Crystal  System  Method  Remark  Summed spin population Σρ(Cu) [electrons]  Summed spin population Σρ(Hf) [electrons]  Summed spin population Σρ(O) [electrons]  Summed spin population Σρ(Sn) [electrons]
m-HfO<sub>2</sub>  copper–tin defect pair (Cu<sub>i</sub>–Sn<sub>Hf</sub>), 0 charge state, S = 1/2, symmetry close to C1  DD-PBE0 on HSE06 geometries  this charge is never the stable one  0.09  0.06  0.50  0.35